Relaxed structures from a DFT study of interstitial Ni at the perfect screw dislocation in GaP (F-43m)

They can include metastable forms and reference structures, such as a clean host or a free molecule. Learned potentials proposed many of the starting structures, and made any amorphous part.

The defect in the dipole's cell (Ga288NiP288, charge -2), relaxed in r2SCAN:
577
Lattice="20.4179 -18.8984 1.9269 19.8643 18.8984 -1.9277 0 0 15.4207" pbc="T T T"
Ga 28.948 9.828 -0.914
Ga 13.316 6.624 -0.655
P 13.324 8.976 -0.717
P 26.707 9.095 -0.704
Ga 15.545 9.784 -0.556
Ga 24.454 13.036 -0.551
P 17.802 5.878 -0.48
P 24.487 5.939 -0.53
Ga 20.024 6.689 -0.461
P 20.017 9.05 -0.49
Ga 22.24 9.86 -0.527
P 15.552 12.14 -0.506
P 22.233 12.223 -0.462
Ga 17.827 3.521 -0.352
Ga 17.765 12.955 -0.422
P 17.754 15.313 -0.269
Ga 19.954 16.136 -0.253
P 19.871 18.492 0.006
P 36.947 -0.451 0.055
Ga 39.141 0.376 0.056
Ga 5.564 0.466 0.107
Ga 32.516 0.225 0.164
Ga 13.569 -2.848 0.357
P 5.477 2.814 0.372
Ga 28.742 0.639 0.472
Ga 34.567 3.44 0.477
Ga 7.7 3.57 0.6
P 29.266 -6.632 0.707
P 11.39 -3.739 0.663
P 32.35 2.598 0.665
P 7.705 5.94 0.691
Ga 11.348 -6.059 0.751
Ga 30.086 6.668 0.901
P 9.957 9.055 0.911
Ga 9.936 6.692 1.004
P 30.085 9.039 0.967
P 9.09 -6.706 1.09
Ga 31.512 -5.958 1.219
P 27.826 6.011 1.199
Ga 12.22 9.737 1.199
P 12.236 2.677 1.282
Ga 27.852 3.677 1.296
P 14.447 5.842 1.317
Ga 25.592 9.886 1.26
P 25.592 12.254 1.331
Ga 16.671 6.648 1.425
Ga 23.369 6.723 1.404
P 16.67 9.007 1.387
P 23.364 9.087 1.385
Ga 18.89 9.819 1.439
Ga 14.445 12.914 1.431
P 4.56 -3.498 1.542
Ga 6.768 -2.661 1.466
P 10.295 -0.553 1.499
P 25.635 2.804 1.525
Ga 14.456 3.485 1.456
P 21.145 5.913 1.473
P 18.886 12.178 1.499
Ga 21.101 12.993 1.491
P 18.947 2.735 1.609
Ga 21.165 3.551 1.595
P 21.075 15.352 1.647
P 31.62 -3.719 1.724
Ga 33.735 -2.851 1.714
Ga 29.91 -2.2 1.677
Ga 12.434 0.353 1.832
Ga 25.565 0.43 1.804
P 16.81 -0.443 1.927
P 23.381 -0.377 1.875
Ga 2.195 0.424 1.947
Ga 19.015 0.38 1.868
P 33.658 -0.497 2.048
P 6.684 -0.321 2.014
Ga 35.837 0.344 2.032
P 27.938 -3.42 2.112
P 19.221 -16.162 2.232
Ga 21.434 -15.338 2.232
P 21.321 -3.55 2.153
Ga 16.875 -2.799 2.164
Ga 23.539 -2.725 2.161
P 19.143 -6.724 2.328
Ga 21.366 -5.907 2.315
P 14.664 -3.612 2.303
Ga 4.363 3.597 2.311
P 21.418 -12.977 2.353
Ga 16.929 -12.267 2.415
Ga 23.641 -12.162 2.413
P 23.644 -9.798 2.425
Ga 19.154 -9.086 2.389
P 25.876 -6.607 2.434
Ga 14.679 -5.972 2.439
P 35.744 2.699 2.35
P 14.704 -13.078 2.525
P 16.929 -9.899 2.451
Ga 25.872 -8.97 2.539
Ga 28.126 -5.786 2.532
Ga 10.192 -2.802 2.5
P 8.822 2.889 2.612
Ga 12.458 -9.12 2.67
P 12.459 -6.761 2.675
Ga 31.229 3.493 2.716
P 31.226 5.867 2.77
Ga 8.741 0.569 2.895
Ga 28.953 9.849 2.942
Ga 28.856 0.621 3.016
P 11.084 5.872 3.002
P 32.666 -6.84 3.128
Ga 7.965 -5.863 3.077
Ga 11.075 3.504 3.105
P 7.987 -3.484 3.233
P 28.969 2.949 3.219
Ga 13.327 6.614 3.218
Ga 26.707 6.751 3.169
P 13.335 8.96 3.164
P 26.71 9.11 3.163
P 24.484 5.951 3.327
Ga 15.553 9.777 3.31
Ga 22.236 9.857 3.328
Ga 24.452 13.029 3.299
P 15.586 2.694 3.444
Ga 24.506 3.588 3.438
P 17.793 5.869 3.375
Ga 20.017 6.684 3.393
P 20.013 9.045 3.365
P 15.562 12.131 3.366
P 22.23 12.219 3.393
Ga 17.772 12.953 3.446
Ga 3.415 -2.721 3.527
P 22.284 2.777 3.538
Ga 17.811 3.509 3.504
P 34.933 -3.637 3.57
Ga 37.099 -2.807 3.635
Ni 31.037 -2.589 3.573
P 17.782 15.311 3.62
Ga 19.971 16.14 3.624
P 26.777 -0.29 3.733
P 20.124 -0.412 3.814
Ga 15.619 0.349 3.797
Ga 22.314 0.419 3.781
P 13.371 -0.463 3.905
P 3.267 -0.374 3.856
P 37.015 -0.447 3.893
Ga 5.444 0.434 3.928
Ga 39.195 0.385 3.905
P 19.873 18.495 3.892
Ga 32.553 0.295 4.034
P 22.567 -16.118 4.136
P 17.996 -3.589 4.101
P 24.743 -3.478 4.119
Ga 20.207 -2.768 4.054
Ga 27.001 -2.628 4.106
Ga 18.091 -15.383 4.195
Ga 13.515 -2.813 4.209
P 30.441 -0.659 4.246
P 5.487 2.805 4.228
P 18.073 -13.019 4.321
P 24.768 -12.941 4.346
Ga 20.294 -12.205 4.29
P 20.29 -9.842 4.317
Ga 22.517 -9.027 4.338
P 22.512 -6.664 4.262
Ga 18.027 -5.947 4.25
Ga 24.743 -5.838 4.325
Ga 34.596 3.479 4.339
Ga 15.814 -9.117 4.396
P 15.808 -6.756 4.351
Ga 13.592 -12.276 4.495
Ga 26.993 -12.139 4.505
P 13.593 -9.915 4.55
P 27.002 -9.779 4.49
P 11.272 -3.513 4.498
P 32.392 2.66 4.532
Ga 7.69 3.685 4.493
P 29.267 -6.63 4.564
Ga 11.298 -5.909 4.599
P 7.688 6.014 4.558
Ga 29.241 -8.996 4.692
Ga 30.075 6.668 4.756
P 30.08 9.038 4.818
P 9.953 9.064 4.762
Ga 9.941 6.704 4.854
P 9.081 -6.677 4.951
Ga 31.552 -6.013 4.999
P 27.826 5.971 5.071
Ga 12.207 9.759 5.054
Ga 25.581 9.893 5.118
P 31.724 -3.734 5.21
P 12.221 2.629 5.168
Ga 27.831 3.61 5.188
P 14.443 5.819 5.187
P 23.358 9.086 5.241
P 25.577 12.251 5.191
Ga 6.785 -2.694 5.295
Ga 14.448 3.456 5.329
P 21.139 5.916 5.328
Ga 16.669 6.636 5.286
Ga 23.362 6.723 5.261
P 16.672 8.996 5.251
Ga 18.894 9.814 5.299
Ga 14.434 12.909 5.29
P 4.566 -3.51 5.392
P 25.61 2.812 5.375
Ga 21.159 3.556 5.445
P 18.893 12.174 5.362
Ga 21.109 12.995 5.35
Ga 33.833 -2.871 5.53
Ga 8.71 0.531 5.513
P 18.942 2.736 5.459
P 21.094 15.356 5.515
Ga 25.651 0.451 5.624
P 16.8 -0.45 5.721
P 23.439 -0.365 5.719
Ga 18.994 0.379 5.69
P 33.788 -0.505 5.836
P 6.575 -0.367 5.803
Ga 2.204 0.425 5.843
Ga 12.342 0.318 5.903
Ga 35.924 0.349 5.864
P 21.346 -3.541 6.001
Ga 16.861 -2.804 5.998
Ga 23.574 -2.718 5.995
P 19.237 -16.157 6.086
Ga 21.445 -15.338 6.085
P 14.653 -3.62 6.124
P 21.426 -12.977 6.207
Ga 19.162 -9.076 6.246
P 19.151 -6.715 6.186
Ga 21.375 -5.899 6.167
P 28.135 -3.482 6.187
P 35.766 2.698 6.198
Ga 4.361 3.593 6.154
Ga 16.942 -12.247 6.272
Ga 23.647 -12.164 6.268
P 16.938 -9.883 6.311
P 23.643 -9.805 6.28
P 25.873 -6.641 6.292
Ga 14.676 -5.979 6.278
P 14.721 -13.049 6.388
Ga 25.874 -9.001 6.389
Ga 28.114 -5.838 6.424
P 8.818 2.772 6.403
Ga 12.453 -9.121 6.492
P 12.45 -6.759 6.471
Ga 10.189 -2.895 6.568
P 30.45 -0.532 6.65
Ga 31.186 3.477 6.555
P 31.205 5.857 6.624
Ga 30.389 -2.861 6.838
Ga 28.946 9.835 6.799
Ga 7.945 -5.875 6.946
P 10.281 -0.569 6.906
Ga 11.038 3.509 6.935
P 11.068 5.875 6.853
P 32.641 -6.808 6.983
Ga 26.696 6.762 7.008
P 13.323 8.971 7.014
P 26.702 9.113 7.014
P 7.946 -3.511 7.12
P 28.949 2.78 7.058
Ga 13.314 6.619 7.07
P 17.803 5.876 7.236
P 24.478 5.948 7.18
P 20.02 9.048 7.226
Ga 15.548 9.774 7.166
Ga 22.241 9.861 7.187
P 15.55 12.129 7.223
Ga 24.457 13.036 7.164
P 15.614 2.696 7.309
Ga 24.494 3.585 7.299
Ga 20.024 6.688 7.252
P 22.236 12.223 7.255
Ga 17.764 12.948 7.301
P 34.923 -3.64 7.441
Ga 3.433 -2.714 7.386
P 22.271 2.775 7.389
Ga 17.825 3.52 7.361
Ga 37.092 -2.803 7.506
P 17.769 15.306 7.482
Ga 19.963 16.134 7.483
P 26.676 -0.377 7.592
Ga 15.781 0.356 7.65
Ga 22.291 0.416 7.601
P 13.629 -0.491 7.742
P 3.352 -0.364 7.728
P 20.087 -0.409 7.653
Ga 32.469 0.274 7.678
P 19.864 18.489 7.739
P 36.977 -0.45 7.782
Ga 39.16 0.381 7.782
Ga 5.565 0.466 7.823
P 17.974 -3.585 7.944
Ga 20.186 -2.765 7.885
Ga 28.81 0.528 7.919
P 22.565 -16.116 7.998
Ga 18.104 -15.377 8.05
P 24.685 -3.516 7.98
Ga 26.921 -2.712 8.004
Ga 20.297 -12.208 8.144
P 22.498 -6.681 8.117
Ga 18.015 -5.944 8.102
Ga 13.564 -2.847 8.064
P 5.477 2.813 8.086
P 18.079 -13.017 8.174
P 24.766 -12.945 8.206
P 20.288 -9.848 8.171
Ga 22.512 -9.038 8.193
P 15.793 -6.749 8.206
Ga 24.725 -5.869 8.176
Ga 34.575 3.452 8.172
Ga 13.574 -12.267 8.349
Ga 15.802 -9.113 8.251
P 32.36 2.621 8.346
Ga 7.7 3.569 8.313
Ga 26.985 -12.135 8.39
P 13.572 -9.894 8.404
P 26.991 -9.783 8.362
P 29.238 -6.672 8.439
P 11.386 -3.737 8.371
P 7.704 5.939 8.405
Ga 11.347 -6.057 8.461
Ga 29.236 -9.031 8.563
Ga 30.078 6.669 8.611
P 9.945 9.052 8.628
Ga 9.937 6.688 8.718
P 30.082 9.039 8.678
P 9.089 -6.701 8.801
Ga 31.483 -5.967 8.829
P 31.518 -3.617 8.818
P 27.821 6 8.904
Ga 12.188 9.796 8.888
P 12.235 2.679 8.993
Ga 27.84 3.661 8.98
P 14.447 5.844 9.038
Ga 25.592 9.89 8.979
P 25.595 12.256 9.047
Ga 16.672 6.646 9.142
Ga 23.368 6.725 9.117
P 16.671 9.004 9.107
P 23.365 9.088 9.099
Ga 14.407 12.929 9.13
Ga 6.771 -2.66 9.181
P 10.296 -0.552 9.211
P 25.62 2.797 9.213
Ga 14.455 3.486 9.174
P 21.145 5.912 9.186
Ga 18.892 9.815 9.155
P 18.886 12.174 9.218
Ga 21.101 12.99 9.207
P 4.565 -3.498 9.26
Ga 33.703 -2.829 9.303
P 18.945 2.733 9.321
Ga 21.161 3.551 9.305
P 21.079 15.348 9.375
Ga 12.434 0.354 9.544
Ga 25.546 0.42 9.466
P 16.806 -0.445 9.639
P 23.362 -0.381 9.561
Ga 19.01 0.379 9.581
P 33.534 -0.485 9.658
P 6.687 -0.321 9.729
Ga 35.761 0.329 9.71
Ga 2.189 0.421 9.671
P 21.29 -3.557 9.839
Ga 23.495 -2.732 9.827
P 19.23 -16.16 9.948
Ga 21.439 -15.339 9.946
Ga 16.867 -2.802 9.864
P 19.138 -6.727 10.036
Ga 21.358 -5.913 10.018
P 14.657 -3.614 10.009
Ga 4.36 3.592 10.026
P 21.417 -12.979 10.066
Ga 16.931 -12.263 10.123
Ga 23.638 -12.171 10.125
P 23.635 -9.811 10.139
Ga 19.153 -9.088 10.098
Ga 14.677 -5.974 10.148
P 28.092 -3.493 10.053
P 35.72 2.685 10.052
P 14.707 -13.07 10.23
P 16.929 -9.897 10.161
P 25.852 -6.644 10.153
Ga 10.195 -2.801 10.212
Ga 25.861 -8.998 10.251
Ga 28.089 -5.847 10.286
P 8.824 2.891 10.325
Ga 12.455 -9.121 10.38
P 12.457 -6.762 10.385
Ga 28.814 0.537 10.419
Ga 31.205 3.467 10.385
P 31.214 5.846 10.473
Ga 30.385 -2.882 10.645
Ga 8.744 0.571 10.607
P 11.083 5.876 10.715
Ga 28.954 9.843 10.656
P 32.598 -6.749 10.818
Ga 7.968 -5.863 10.791
Ga 11.078 3.506 10.817
P 7.992 -3.484 10.947
P 28.956 2.846 10.861
Ga 13.315 6.647 10.92
Ga 26.714 6.735 10.878
P 13.312 9.009 10.858
P 26.713 9.099 10.875
P 24.486 5.945 11.034
Ga 15.541 9.794 11.014
Ga 22.238 9.853 11.042
Ga 24.454 13.028 11.013
Ga 24.505 3.582 11.133
P 17.797 5.865 11.089
Ga 20.019 6.68 11.106
P 20.017 9.041 11.078
P 15.534 12.152 11.066
P 22.234 12.215 11.105
Ga 17.752 12.958 11.149
P 34.805 -3.615 11.243
Ga 3.418 -2.723 11.247
P 15.589 2.691 11.156
P 22.284 2.773 11.245
Ga 17.814 3.505 11.218
Ga 37.015 -2.807 11.334
P 17.724 15.317 11.315
Ga 19.932 16.137 11.328
P 26.755 -0.314 11.367
P 20.127 -0.413 11.522
Ga 15.621 0.346 11.511
Ga 22.321 0.416 11.484
P 30.313 -0.764 11.612
P 13.373 -0.464 11.618
P 3.27 -0.376 11.572
P 36.925 -0.45 11.599
Ga 5.447 0.433 11.642
Ga 39.135 0.374 11.618
P 19.849 18.493 11.591
Ga 20.178 -2.77 11.744
Ga 32.436 0.24 11.709
P 17.976 -3.596 11.802
P 24.6 -3.507 11.794
Ga 26.791 -2.663 11.775
P 22.565 -16.121 11.852
Ga 18.074 -15.396 11.904
Ga 13.519 -2.815 11.921
P 5.489 2.805 11.941
P 18.061 -13.031 12.03
Ga 20.283 -12.216 12.002
P 20.278 -9.854 12.029
P 22.486 -6.682 11.973
Ga 18.019 -5.954 11.958
Ga 24.71 -5.858 12.031
Ga 34.552 3.439 12.04
P 24.762 -12.948 12.06
Ga 15.807 -9.126 12.106
Ga 22.504 -9.041 12.05
P 15.801 -6.764 12.06
Ga 13.581 -12.291 12.201
Ga 26.986 -12.151 12.221
P 26.987 -9.795 12.208
P 11.276 -3.515 12.209
P 32.33 2.609 12.217
Ga 7.691 3.684 12.207
P 13.586 -9.928 12.259
P 29.224 -6.677 12.293
Ga 11.299 -5.913 12.311
P 7.688 6.015 12.272
Ga 29.224 -9.035 12.425
Ga 30.078 6.646 12.466
P 30.081 9.021 12.529
P 9.952 9.063 12.481
Ga 9.943 6.702 12.572
P 9.083 -6.682 12.663
Ga 31.461 -5.995 12.733
P 31.474 -3.677 12.691
P 27.84 5.92 12.766
Ga 12.192 9.808 12.758
Ga 25.584 9.886 12.827
P 12.223 2.63 12.878
Ga 27.845 3.543 12.864
P 14.44 5.828 12.882
P 25.58 12.245 12.902
Ga 6.791 -2.695 13.008
Ga 14.448 3.462 13.033
P 21.144 5.91 13.04
Ga 16.666 6.642 12.991
Ga 23.367 6.715 12.971
P 16.667 9.004 12.95
P 23.362 9.079 12.953
Ga 18.89 9.817 13.003
Ga 14.413 12.938 12.994
P 4.573 -3.512 13.106
P 25.609 2.811 13.073
P 18.887 12.178 13.06
Ga 21.105 12.995 13.054
Ga 33.646 -2.853 13.186
Ga 8.714 0.531 13.224
P 18.949 2.731 13.173
Ga 21.168 3.55 13.158
P 21.084 15.356 13.207
Ga 25.689 0.464 13.306
P 16.808 -0.453 13.434
P 23.461 -0.363 13.42
Ga 19.004 0.375 13.405
P 6.581 -0.368 13.514
Ga 2.188 0.422 13.547
Ga 29.943 -2.156 13.569
P 33.627 -0.505 13.57
Ga 12.344 0.317 13.614
Ga 35.818 0.325 13.583
P 21.279 -3.551 13.699
Ga 16.866 -2.807 13.713
Ga 23.475 -2.717 13.676
P 19.216 -16.166 13.797
Ga 21.431 -15.346 13.796
P 14.656 -3.623 13.837
P 27.925 -3.389 13.768
P 21.419 -12.982 13.919
P 19.135 -6.727 13.897
Ga 21.356 -5.909 13.877
P 35.725 2.68 13.908
Ga 4.357 3.594 13.863
Ga 16.922 -12.27 13.982
Ga 23.643 -12.163 13.98
P 16.924 -9.901 14.022
P 23.643 -9.8 13.993
Ga 19.148 -9.089 13.957
P 25.873 -6.612 14.002
Ga 14.675 -5.984 13.991
P 14.697 -13.081 14.096
Ga 25.876 -8.983 14.104
Ga 28.116 -5.772 14.12
P 8.82 2.771 14.115
Ga 12.451 -9.13 14.204
P 12.45 -6.766 14.182
Ga 10.194 -2.896 14.279
Ga 31.18 3.44 14.278
P 31.206 5.831 14.337
P 10.284 -0.57 14.615
Ga 11.04 3.508 14.646
P 11.071 5.873 14.564
P 32.605 -6.74 14.704
Ga 7.947 -5.878 14.657
Ga 26.709 6.737 14.705
P 7.951 -3.513 14.832
P 28.946 2.767 14.784
P 15.615 2.697 15.013
Ga 24.51 3.575 15.018
P 34.79 -3.612 15.117
Ga 3.427 -2.713 15.088
P 22.285 2.771 15.104
Ga 37.002 -2.807 15.191
P 26.674 -0.326 15.326
Ga 22.32 0.411 15.317
P 30.415 -0.823 15.351
P 3.35 -0.363 15.427
P 20.108 -0.409 15.369
Ga 15.783 0.356 15.358
P 13.631 -0.492 15.453
P 24.561 -3.518 15.64
Ga 20.191 -2.764 15.616
Ga 26.728 -2.666 15.627
P 22.559 -16.118 15.707
P 17.978 -3.585 15.666
Ga 18.075 -15.395 15.759
P 22.486 -6.685 15.827
Ga 18.014 -5.946 15.817
P 18.063 -13.032 15.884
P 24.766 -12.941 15.916
Ga 20.285 -12.217 15.854
P 20.28 -9.856 15.882
Ga 22.504 -9.042 15.904
P 15.792 -6.754 15.918
Ga 24.708 -5.863 15.884
Ga 15.799 -9.119 15.963
Ga 13.569 -12.281 16.062
Ga 26.986 -12.125 16.101
P 13.569 -9.904 16.115
P 26.997 -9.768 16.073
Ga 29.239 -9.001 16.271
